Simulation summary

tetragonal BaMg$_4$ in #139 was studied in r2SCAN, where its reflectance (450 nm) equals 72 %, its reflectance (550 nm) equals 72 %, its reflectance (633 nm) equals 73 % and its reflectance (650 nm) equals 73 %.
Within r2SCAN, orthorhombic La$_2$GaSn in #38 is found to have a reflectance (450 nm) of 49 %, a reflectance (550 nm) of 48 %, a reflectance (633 nm) of 48 % and a reflectance (650 nm) of 48 %.